Computed values

crystal & symmetry & system & method & remark & result \\
\hline
an extra Mo atom in amorphous SiO2 with one OH group to six Si & - & charge +3, Fermi level at mid-gap, mean over cells' lowest sites & DD-PBE0 on r2SCAN geometries & not checked against measurements; the glass is a bond-switching model; the glass settled further in some cells & solution energy (against a free Mo atom) -0.20 eV \\
6.25 cat.% Sc-doped tetragonal HfO$_2$ (P42/nmc) with 1.56% compensating plus 3.12% uncompensated vacancies on the O sites & - & fully relaxed, single Hf$_{30}$Sc$_2$O$_{61}$ SQS & DFT-PBEsol & the same calculation in r2SCAN+rVV10 missed its lab check; the tetragonal cell is distorted, and is tetragonal only on average & energy relative to the polar Pca21 phase 33.7 meV per formula unit \\
amorphous SiO$_2$ surface with an OH density of 4.1 nm⁻² & - & reaction [CH3O3S]* + MoO2Cl2 → Cl* + [CH3O3S]MoO2Cl at a full inhibitor layer of methanesulfonic acid (bound by MeSO3H + OH* → CH3SO3* + H2O; 3.4 per nm²), surface cell area 1.45 nm² & r2SCAN+rVV10 & not checked against measurements; one patch of a glass that a learned potential made; the slab has a lower form & reaction energy (from the separated reactants to the adsorbed products) -0.09 eV; reaction energy (from the separated reactants to the separated products) 0.66 eV \\
Cu (111), bare & - & tricarbonyl(trimethylenemethane)ruthenium adsorbed on a full inhibitor layer of ethanethiol (bound by EtSH → C2H5S* + ½ H2; 6.1 per nm²), less one molecule per cell,, surface cell area 1.48 nm² & r2SCAN+rVV10 & - & shortest distance from the molecule's H to an inhibitor's H 2.23 Å; height of the precursor's Ru above the undisturbed layer's top heavy atom 2.2 Å; net Bader charge of the adsorbed molecule -0.02 e \\
(111) face of silicon capped with bromine atoms & - & reaction H2(g) + Br* → H* + HBr(g) (exchange with a surface group; the two bonds swap partners) at a surface Si atom, 1.15 nm² supercell & HSE06-D3(BJ)//r2SCAN+rVV10 & not checked against measurements & reaction energy (from the separated reactants to the separated products) 0.76 eV; reaction energy (from the separated reactants to the adsorbed products, before desorption) 0.48 eV; desorption energy of the gaseous product 0.29 eV \\
amorphous In-Ga-Zn-O (In:Ga:Zn = 10:1:1) & - & O atom (bonded to 3 In; 3.03 Å from the defect) at an O vacancy (charge +2; the missing O was bonded to 3 In and 1 Zn; nearest metals Zn at 2.1 Å, In at 2.2 Å, In at 2.3 Å, In at 2.3 Å and Ga at 3.4 Å) & HSE06 on r2SCAN geometries & such values missed their lab check; a learned potential made the glass & quadrupole coupling C_Q of ¹⁷O 5.89 MHz \\
gas-phase formation of CH$_3$OSi(OCH$_3$)(SiH$_3$)OCH$_3$ and SiH$_3$OCH$_3$ from Si(OCH$_3$)$_4$ and Si$_2$H$_6$ by silylation & - & - & r2SCAN-D4//ωB97X-D3(BJ) & not checked against measurements & reaction enthalpy at 298 K 48.6 kJ/mol \\
Pd–Ag pair (neutral atoms, isolated) & - & lowest state found, V(r)/(Z_1Z_2e²/4πε_0r) & scalar-relativistic r2SCAN & not checked against measurements & screening function (1.4 Å apart) 0.00178; screening function (1.5 Å apart) 0.00121; screening function (1.6 Å apart) 0.000795; screening function (1.8 Å apart) 0.000299; screening function (2 Å apart) 5.59e-05; screening function (2.2 Å apart) -5.97e-05 \\
OH-terminated m-ZrO$_2$($\bar{1}$11) (4.5 bridging OH nm⁻²) & - & surface Zr atom (bonded to 7 O, and to Cl of the adsorbate; 1.1 Å below the adsorbate-free surface's top heavy atom) beside reacted Si(nPr)Cl3 (split into C3H7Cl2Si (on O and Zr) and Cl (on Zr)), surface concentration Γ = 0.75 nm⁻² & PBEsol ΔSCF on r2SCAN+rVV10 geometries & its lab check passed, but had no case like this; its calibration, in a metal, may not carry over; other products may be lower; less sure for a transition metal in a compound & core-level Zr 3d5/2 binding energy (from the vacuum level of the adsorbate-free surface, calibrated to one measured line) 186.09 eV \\
gaseous V(OH)4⁻ & - & triplet, anion of: tetrahydroxovanadium & B2GP-PLYP-D3(BJ)//ωB97X-D3(BJ) & the singlet is spin-contaminated, so the true gap is probably about twice this & electronic energy of the singlet relative to the triplet 0.61 eV \\
In-As bond breaking by HF(aq) in InAs modeled as an In(OH)$_2$(H$_2$O)-AsH$_2$ cluster & - & 1 M etchant, 3 more waters treated explicitly, bond from the metal to the incoming group forms first & LC-ωPBE-D3(BJ)/SMD//B3LYP-D4 & this method missed its lab check; no saddle was found, so a constrained structure stands in for it; includes the metal's uptake of water; the metal may hold too few waters & Gibbs energy of the first transition state relative to the separated reactants (In-F forms, 25 °C) 15.3 kJ/mol \\
H-terminated Si$_{0.75}$Ge$_{0.25}$(001)-(2×1) apart from the reaction site & - & reaction Cl* + H* → HCl(g) (recombinative desorption) at neighbouring atoms of two dimers in one row (Si-Cl and Si-H), 2.41 nm² supercell & rev-vdW-DF2//r2SCAN+rVV10 & not checked against measurements; one random arrangement of the alloy & reaction energy (to the separated products) 3.11 eV; reaction energy (to the adsorbed products, before desorption) 2.86 eV; desorption energy of the gaseous product 0.25 eV \\
Au$_4$Lu & I4/m, no. 87 & r2SCAN lattice parameters and atomic positions & r2SCAN + Boltzmann transport with a constant mean free path & this method missed its lab check & ordinary weak-field Hall coefficient at 295 K (negative if electron-like) (field along a) 3.60 ×10⁻¹⁰ m³/C; ordinary weak-field Hall coefficient at 295 K (negative if electron-like) (field along c) -0.343 ×10⁻¹⁰ m³/C; ordinary weak-field Hall coefficient at 295 K (negative if electron-like) (averaged over directions) 2.29 ×10⁻¹⁰ m³/C \\
SiO$_2$ on the (001) surface of Si$_{0.75}$Ge$_{0.25}$ constrained in plane to the silicon lattice & - & interstitial H (charge -1; 0.2 Å into the amorphous SiO2 from the interface; nearest its centre are H at 0.0 Å, Si at 1.6 Å and O at 2.3 Å) in a stack & PBEsol on HSE06 geometries & atoms' shifts narrowly missed their lab check; one small model of the interface; the alloy is an ordered stand-in & initial-state O 1s binding-energy shift caused by the defect (one atom 3.7 Å from the defect's centre) -0.34 eV; initial-state Si 2p binding-energy shift caused by the defect (one atom 3.8 Å from the defect's centre) -0.33 eV; initial-state Si 2p binding-energy shift caused by the defect (one atom 3.9 Å from the defect's centre) -0.26 eV \\
bilayer of WSSe (S-W-Se from the bottom) on MoSSe (Se-Mo-S from the bottom) sliding from AbA BcB to AbA CaC stacking & - & stacking order: bottom → top, anions: uppercase, in-plane lattices: strained to match & HSE06-D3(BJ) on r2SCAN+rVV10 geometries & not checked against measurements & change in the electrostatic potential step (vacuum above minus below) 116.0 mV; switchable 2D polarization (half the magnitude of the change in the vertical dipole per area) 0.513 pC/m \\
the gas-phase ion-pair formation e⁻ + SiHBr2I → SiHBrI⁺ + Br⁻ + e⁻ & - & - & CCSD(T)//ωB97X-D3(BJ) & not checked against measurements & thermochemical threshold energy at 0 K 7.99 eV \\